First-principles data

Within r2SCAN meta-GGA, Ca$_{3}$Hf$_{2}$ZrO$_{9}$ (space group #65) (remark: doubtful) is found to have a directionally averaged hole effective mass (harmonic mean) of 1.350 m0.